Simulation summary

PET-OMAD-S (machine-learned potential) gives Ga3InPSb3 [No. 1] (remark: without LO-TO splitting) an ω_max(Γ) of 304 cm⁻¹.